the gas-phase reaction ZrBr4 + HF → ZrFBr3 + HBr by transition-state theory on r²SCAN-D4//PBE0-D3(BJ) (remark: not checked against measurements; the barrier from the reactants' complex may be much higher) -> common logarithm of the pseudo-unimolecular rate constant in s⁻¹ at 200 °C with the co-reactant at 100 Pa 4.4, common logarithm of the pseudo-unimolecular rate constant in s⁻¹ at 300 °C with the co-reactant at 100 Pa 4.2, common logarithm of the pseudo-unimolecular rate constant in s⁻¹ at 400 °C with the co-reactant at 100 Pa 4.2
C (carbon) in #227, substitutional Cl, net charge: -1, unpaired electrons: 2, free-carrier scattering omitted by HSE06 (partly with r²SCAN force constants) + T-matrix and Boltzmann transport (remark: the same calculation in r2SCAN missed its lab check on dopants that give free carriers; leaves out scattering by the defect's spin or reorientation; from a small supercell, whose images affect the defect strongly) -> defect concentration for a 10% reduction in lattice thermal conductivity at 300 K 1.3e+18 per cm³, defect concentration for a 50% reduction in lattice thermal conductivity at 300 K 1.9e+19 per cm³
gas-phase reaction SiH3OH → SiH2O + H2 by PBE0-D3(BJ) -> modulus of the imaginary harmonic frequency of the transition structure 1348 cm^-1, TS Si···H distance (bond cleavage) 1.756 Å, TS O···H distance (bond cleavage) 1.508 Å, d(H–H) at the saddle point for the bond being formed 0.942 Å
W (tungsten) in #229, under uniaxial compression along [111], all other stress components relaxed by r²SCAN -> change in volume when compressed to 12% strain -5.7 %, change in volume when compressed to 14% strain -6.8 %, change in volume when compressed to 16% strain -7.7 %
solid Hf(C5H5)2(CH3Se)2 (CH3Se has SMILES C[Se-]), molecules packed in space group P41212, Z(primitive) = 4 by PBE0-D4//rev-vdW-DF2 (remark: the same calculation in rev-vdW-DF2 missed its lab check on differences between like compounds) -> sublimation energy at 0 K without ZPE 115.6 kJ mol⁻¹, ΔH_sub(298 K) 111.1 kJ mol⁻¹, D4 dispersion contribution to the static sublimation energy 107.0 kJ mol⁻¹
w-ZnS:Cd with Cd at 25% of cation sites, unstressed, disorder represented by a single Zn₃₆Cd₁₂S₄₈ quasirandom cell by GGA-PBEsol (remark: not checked against measurements) -> static dielectric constant perpendicular to c at fixed strain 8.97, ε_zz (static, z ∥ c) at constant strain 9.53, electronic dielectric constant in the basal plane 6.07, ε_∞,∥ 6.19
CoSi₂ (cobalt disilicide) in #225, Ni diffusion by exchange with a vacancy, on the Co sublattice, in a pair with one Co vacancy by r²SCAN -> Q_Bader(Ni), lowest-energy state -1.14 e, magnetic moment of Ni in the lowest-energy state 0.0 μB, relaxation volume in the lowest-energy state -3.0 Å3, nearest nickel-silicon separation in the lowest-energy state 2.32 Å
polar orthorhombic (Pca21) Hf₀.₅Zr₀.₅O₂ with La on 12.5% of the cation sites and compensating vacancies on 3.12% of the O sites, single-domain (111) epitaxial film at 0% in-plane biaxial strain, single Hf₁₄Zr₁₄La₄O₆₂ SQS, 1 ∥ long axis, 3 ∥ polarization defined relative to the fluorite phase by GGA-PBEsol (remark: not checked against measurements) -> stiffness matrix element C11 300 GPa, stiffness matrix element C22 341 GPa, stiffness matrix element C33 358 GPa, stiffness matrix element C23 128 GPa, stiffness matrix element C13 113 GPa, stiffness matrix element C12 120 GPa
aqueous acid attack by H₃O⁺ on cluster-modeled low-k organosilicate (Si(OH)₂F-CH₃) with hydrolytic Si-C bond rupture, 3 additional explicit water molecules, 1 M etchant, associative mechanism by PBE0-D3(BJ)/SMD//B3LYP-D4 (remark: this method missed its lab check; probably too high, as the hydronium must stay beside the bond) -> Gibbs free energy barrier at 25 °C (largest rise from the reactants or any preceding minimum) 188.3 kJ mol⁻¹, log10 of the Eyring rate constant per bond (s⁻¹) at 25 °C and 1 M etchant -20.2
Si(111), with one H on each top Si atom, etch step (*Si)3Si• + SF4(g) → (*Si)3SiF + SF3(g) (the dangling bond taking F from SF4), 1.15 nm² cell by HSE06-D3(BJ)//r²SCAN+rVV10 with a CCSD(T) cluster correction (remark: not checked against measurements; a structure isn't fully relaxed) -> net energy change from isolated reactants to isolated products -1.70 eV
one Hf atom on free-standing monolayer 1H-WS2 with one S vacancy in the upper face, where it lands from below by r²SCAN+rVV10 -> net atomic charge of Hf from Bader analysis 1.59 e, Hirshfeld moment on Hf 0.00 μB, M_tot 0 μB, minimum Hf–S separation 2.28 Å, minimum Hf–W separation 2.69 Å
bare monoclinic ZrO2(-111), surface O atom (bonded to H and 2 Zr; 0.1 Å above the adsorbate-free surface's top heavy atom) beside reacted acetic acid (split into C2H3O2 (on Zr) and H (on O)), coverage 0.75 per nm² by r²SCAN on r²SCAN+rVV10 geometries (remark: other products may be lower) -> Bader charge on O in the ground state -1.29 e, Bader charge on core-ionised O, counting the hole's positive charge -0.87 e
Σ37 (43-70)[0001] symmetric tilt grain boundary in hcp Ru by r²SCAN (remark: this method missed its lab check; may depend on the cell's size) -> grain boundary energy 1.404 J m-2, excess volume per area, ΔV/A 0.12 Å
the gas-phase reaction In(OtBu)3 + H2O → In(OH)(OtBu)2 + tBuOH by r²SCAN-D4//PBE0-D3(BJ) (remark: not checked against measurements) -> ΔH_rxn at 298 K 8.3 kJ mol⁻¹
the reaction SiF3* → SiF2* + F* on Si-terminated tetragonal WSi2(112) by r²SCAN+rVV10//rev-vdW-DF2 (remark: the same calculation in rev-vdW-DF2 missed its lab check; the saddle has no imaginary mode on a rigid slab) -> activation energy (E_a) relative to the adsorbed reactant state 0.38 eV
D513 Ni2Al3(11-20) under a thin melt-quenched TiN layer, layer coverage 44 nm⁻², mean over 2 configurations, surface supercell area 135 Å² by r²SCAN + Boltzmann transport (remark: this method missed its lab check on pure metals; a learned potential made the layer; so thin a layer can crystallize, which makes the result depend on the cell) -> diffusivity of surface scattering, 1 - p (0 if perfectly specular) 0.826, one surface's contribution to (ρ − ρ_0)d in a thick film, averaged over all current directions 25.12 μΩ cm nm, Δρ·d per surface, thick-film limit, I ∥ [0001] 31.24 μΩ cm nm, Δρ·d per surface, thick-film limit, I ∥ [11̄00] 19.01 μΩ cm nm
gas-phase reaction SiCl4 + H2S → SiCl3(SH) + HCl by transition-state theory on r²SCAN-D4//PBE0-D3(BJ) (remark: not checked against measurements; the barrier from the reactants' complex may be much higher) -> common logarithm of the pseudo-unimolecular rate constant in s⁻¹ at 200 °C with the co-reactant at 100 Pa -12.6, common logarithm of the pseudo-unimolecular rate constant in s⁻¹ at 300 °C with the co-reactant at 100 Pa -9.8, common logarithm of the pseudo-unimolecular rate constant in s⁻¹ at 400 °C with the co-reactant at 100 Pa -7.9
w-GaN:Sc with Sc at 41.7% of cation sites, (0001) film, biaxial strain ε = +2%, one quasi-random cation arrangement in a Ga₂₈Sc₂₀N₄₈ cell by LDA (remark: not checked against measurements) -> √(C_33^D/ρ) 6.51 km/s
otherwise H-covered Si(001)-2×1, reaction SiHCl(g) → SiHCl* (addition to dangling bonds; the Si atom bridges the two sites) at the two atoms of one dimer (bare Ge and bare Ge), 2.36 nm² cell by HSE06-D3(BJ)//r²SCAN+rVV10 (remark: not checked against measurements; other bonds change too) -> energy change on going from the separated reactants to the product -2.23 eV
pristine Cu(111), reaction Hf(NEtMe)4 → Hf(NEtMe)3* + NEtMe* (Hf(NEtMe)4 = tetrakis(ethylmethylamido)hafnium) at a full inhibitor layer of pyridine (bound by pyridine → C5H4N* + ½ H2; 4.7 per nm²), less one molecule per cell,, surface cell area 1.48 nm², p = 10 Pa by transition-state theory on rev-vdW-DF2//r²SCAN+rVV10 (remark: not checked against measurements; from a constrained structure, not a true saddle; with estimated vibrations) -> common logarithm of the forward reaction rate coefficient (per second, from the adsorbed state) at 250 °C -19.5
α-cristobalite SiO₂(101) with single silanols (one OH per surface Si) at 4.9 per nm², reaction O-Zr(C5H5)(NMe2)2* + O3 → O-Zr(NMe2)2(C5H5O3)* (oxidant's insertion; following O-H* + ZrCp(NMe2)3 → O-Zr(C5H5)(NMe2)2* + HNMe2; the grafted Zr is bonded to one O of the surface), in-plane supercell area 1.63 nm² by rev-vdW-DF2//r²SCAN+rVV10 (remark: not checked against measurements; an electron probably moves on adsorption; one determinant describes ozone poorly; the surface has already gained unpaired spins) -> forward reaction barrier from the adsorbed state 0.49 eV
bare C54-phase TiSi₂(001), reaction [C5H4N]* + MoO2Cl2 → Cl* + [C5H4N]MoO2Cl* at a full inhibitor layer of pyridine (bound by pyridine → C5H4N* + H*; 3.8 per nm²), in-plane cell area 1.57 nm² by r²SCAN+rVV10 (remark: not checked against measurements; from a constrained structure, not a true saddle; the slab has a lower form) -> apparent barrier (transition state vs. separated reactants) -0.17 eV
CH₃CC adsorbed at the Ni-terminated (100) face of δ-Ni₂Si, with axes b < a < c by optB88-vdW//rev-vdW-DF2 (remark: the same calculation in rev-vdW-DF2 missed its lab check) -> formation energy ΔE_f with respect to gaseous CH₄ and H₂ 3.56 eV
an adlayer of CH3C on Mo(111), 1.2 nm² cell by rev-vdW-DF2 -> work function of the adsorbate-covered surface at 0.8 per nm² 4.05 eV, mean Bader partial charge summed over each adsorbate, at 0.8 adsorbates per square nanometer -1.00 e, work function of the adsorbate-covered surface at 1.7 per nm² 3.87 eV, mean Bader partial charge summed over each adsorbate, at 1.7 adsorbates per square nanometer -1.04 e, work function of the adsorbate-covered surface at 3.3 per nm² 3.51 eV, mean Bader partial charge summed over each adsorbate, at 3.3 adsorbates per square nanometer -1.05 e
amorphous In-Ga-Zn oxide (In:Ga:Zn = 2:3:1), In atom (neighbours O at 2.07, 2.10, 2.17, 2.19 and 2.44 Å; nearest metal Ga at 3.13 Å; 2.13 Å from the defect) at an O vacancy (charge +1; the missing O was bonded to 1 In and 2 Ga; nearest metals Ga at 1.8 Å, In at 2.1 Å, Ga at 2.6 Å, Ga at 3.4 Å and Ga at 3.7 Å) by r²SCAN (remark: a learned potential made the glass; this form is never the stable one in HSE06) -> s-like net spin within the atom's PAW radius 0.053 electrons, p-orbital spin population in the atom's PAW sphere 0.037 electrons, local d spin magnetization in the PAW sphere 0.008 electrons
clean m-HfO₂(001), surface Hf atom (bonded to 6 O, and to Cl of the adsorbate; 1.1 Å below the adsorbate-free surface's top heavy atom) beside reacted SiMe3Cl (split into C3H9Si (on O) and Cl (on Hf)), surface coverage 0.95 nm⁻² by PBEsol ΔSCF on r²SCAN+rVV10 geometries (remark: its lab check passed, but had no case like this; the surface is metastable, as it has a lower form; its calibration, in a metal, may not carry over; other products may be lower; less sure for a transition metal in a compound) -> E_B(Hf 4f7/2) (adsorbate-free surface E_vac = 0, calibrated to one experimental line) 21.65 eV
vacuum-separated Hf₀.₅Zr₀.₅O₂ (001) slab containing 6 cation planes and constructed from the non-centrosymmetric orthorhombic structure (space group Pca2_1), alternating hafnium and zirconium planes, polar direction c, 1 by 2 cell of area 53 Å² in which the positive face gains 1 F⁻ and the negative face has 1 O replaced by F by r²SCAN+rVV10 (remark: not checked against measurements) -> ΔE_bulk of the parent phase relative to the m-phase (P21/c) 39.3 meV per cation, vacuum level on the side the polarization points toward minus that on the opposite side -0.10 eV
Zn-Ti co-doped wurtzite AlN with 4.17% Zn and 4.17% Ti on the cation sites, unstressed, disorder represented by a single Al₄₄Zn₂Ti₂N₄₈ quasirandom cell by HSE (remark: this method missed its lab check) -> calculated band gap (counting any defect levels) 4.29 eV
InGaZnO₄ (amorphous, 6.9 surface OH per nm²), surface Zn atom (bonded to 4 O; 2.6 Å below the adsorbate-free surface's top heavy atom) beside intact adsorbed pyridine, surface coverage 0.86 nm⁻² by HSE06 ΔSCF on r²SCAN+rVV10 geometries (remark: its lab check passed, but had no case like this; one small patch, and a learned potential made the glass; the surface is metastable, as it has a lower form; a bond of the surface opens) -> XPS chemical shift of Zn 2p3/2 from the substrate component -0.10 eV
CH₃CH₂C* ⟶ CH₃CHC* + H* at the Al-terminated (110) facet of γ-phase TiAl by rev-vdW-DF2 -> TS C···H distance (bond cleavage) 1.53 Å, imaginary frequency of the transition state (magnitude, rigid slab) 996 cm^-1, net Bader charge on the adsorbate in the activated complex -2.07 e, zero-point energy correction to the forward activation energy -0.16 eV
amorphous phase of In-Ga-Zn-O with 4:2:3 cation stoichiometry, O vacancy holding one H (charge 0; as H on metal; the missing O was bonded to 1 In, 1 Ga and 2 Zn; nearest metals In at 1.7 Å, In at 2.2 Å, In at 2.3 Å, Zn at 2.9 Å and Ga at 3.4 Å) by LAK on r²SCAN geometries (remark: not checked against measurements; a learned potential made the glass; this form is never the stable one in HSE06) -> root-mean-square width of the entire electron spin resonance spectrum arising from indium, gallium and hydrogen hyperfine interactions 236.4 mT, rms EPR linewidth ΔB_rms (whole pattern, In, Ga and H hyperfine structure, top-contributing nucleus left out) 49.8 mT, fractional spin participation ratio in a supercell of approximately 170 atoms 0.059
isolated neutral Li–Cd atom pair, zero of energy at infinitely separated atoms, lowest electronic state obtained by scalar-relativistic ωB97M-V (remark: not checked against measurements) -> interaction energy at a separation of 2.4 Å 0.078 eV, interaction energy at a separation of 2.6 Å -0.097 eV